Calculated properties

Q: What does r2SCAN meta-GGA give for L12 scandium trialuminide [Pm-3m, No. 221]?
A: The nearest-neighbour bond length d(Sc–Al) is 2.89 Å.

Q: What does r²SCAN+U give for Sr2CoTiO6 [P4/mmm, No. 123]?
A: The nearest-neighbour bond length d(Co–O) is 1.85 Å, the nearest-neighbour bond length d(Ti–O) is 1.95 Å and the nearest-neighbour bond length d(Sr–O) is 2.67 Å.

Task: estimate the r2SCAN meta-GGA result for Li2MgPuSe4 [P2/m, No. 10].
Answer: nearest-neighbour bond length d(Mg–Se) 2.76 Å, nearest-neighbour bond length d(Li–Se) 2.77 Å and nearest-neighbour bond length d(Pu–Se) 2.77 Å

Task: estimate the r²SCAN+rVV10 result for HfZrN2I2 [Pmm2].
Answer: nearest-neighbour bond length d(Hf–N) 2.13 Å, nearest-neighbour bond length d(Zr–N) 2.14 Å, nearest-neighbour bond length d(Hf–I) 2.94 Å and nearest-neighbour bond length d(Zr–I) 2.96 Å

Q: What does r2SCAN meta-GGA give for TlPb2InF8 [P2/m, No. 10]?
A: The nearest-neighbour bond length d(In–F) is 2.10 Å, the nearest-neighbour bond length d(Pb–F) is 2.43 Å and the nearest-neighbour bond length d(Tl–F) is 2.69 Å.

Task: estimate the r2SCAN meta-GGA result for Nb6MoNi [I4/mmm, No. 139].
Answer: nearest-neighbour bond length d(Nb–Mo) 2.76 Å, nearest-neighbour bond length d(Nb–Ni) 2.76 Å and nearest-neighbour Nb–Nb distance 2.82 Å

Q: What does r²SCAN+rVV10 give for C6H18I2N2 [P2_1/c, No. 14]?
A: The nearest-neighbour bond length d(H–N) is 1.03 Å, the nearest-neighbour bond length d(C–H) is 1.09 Å and the nearest-neighbour bond length d(H–I) is 2.56 Å.

Task: estimate the r2SCAN meta-GGA result for Zr2CoPdCu [P2_1/m, No. 11].
Answer: nearest-neighbour Co–Co distance 2.37 Å, nearest-neighbour bond length d(Co–Cu) 2.48 Å, nearest-neighbour bond length d(Zr–Co) 2.62 Å and nearest-neighbour bond length d(Pd–Cu) 2.68 Å

Q: What does r2SCAN meta-GGA give for La3Ni9Si2 [Immm, No. 71]?
A: The nearest-neighbour bond length d(Ni–Si) is 2.31 Å, the nearest-neighbour Ni–Ni distance is 2.37 Å and the nearest-neighbour bond length d(La–Ni) is 2.90 Å.

Task: estimate the r2SCAN meta-GGA result for Y2AgIn [P4/mmm].
Answer: nearest-neighbour bond length d(Y–Ag) 3.21 Å and nearest-neighbour bond length d(Y–In) 3.21 Å

Q: What does r2SCAN meta-GGA give for Mn7Ru6 [C2, No. 5]?
A: The nearest-neighbour Mn–Mn distance is 2.34 Å, the nearest-neighbour Ru–Ru distance is 2.40 Å and the nearest-neighbour bond length d(Mn–Ru) is 2.58 Å.

Q: What does r2SCAN meta-GGA give for Mg2CrPd5 [Pbam, No. 55]?
A: The nearest-neighbour bond length d(Cr–Pd) is 2.62 Å and the nearest-neighbour bond length d(Mg–Pd) is 2.69 Å.

Task: estimate the r2SCAN meta-GGA result for CsTlGeO4 [P2_1/m, No. 11].
Answer: nearest-neighbour bond length d(Ge–O) 1.74 Å, nearest-neighbour bond length d(Tl–O) 2.21 Å and nearest-neighbour bond length d(Cs–O) 2.87 Å

Task: estimate the r2SCAN meta-GGA result for Mg2Zn2Ga7 [C2/m].
Answer: nearest-neighbour bond length d(Zn–Ga) 2.48 Å and nearest-neighbour bond length d(Mg–Ga) 2.82 Å

Q: What does r2SCAN meta-GGA give for HfTa8Nb2 [C2/m]?
A: The nearest-neighbour bond length d(Ta–Nb) is 2.82 Å, the nearest-neighbour Ta–Ta distance is 2.83 Å and the nearest-neighbour bond length d(Hf–Ta) is 2.96 Å.

Task: estimate the r2SCAN meta-GGA result for ScHf2ZnN [P4/mmm, No. 123].
Answer: nearest-neighbour bond length d(Sc–N) 2.17 Å, nearest-neighbour bond length d(Hf–N) 2.19 Å and nearest-neighbour bond length d(Hf–Zn) 3.08 Å